Simulation summary

compound  system  theory  remark  ΔE(free molecule + empty glass → pre-reaction complex) [eV]
MgSiO₃ in non-crystalline form  reaction Si-O + NH3 → Si-NH2 + H-O of one molecule with one Si-O bond, one typical bond, r = 1.63 Å, θ(Si–O–Si) = 125°, nearest neighbors of attacked Si: 4 O, of leaving O: 2 Si  r2SCAN+rVV10  not checked against measurements; a learned potential made the glass; other bonds change too; the search is unsure in glasses with a metal  -1.10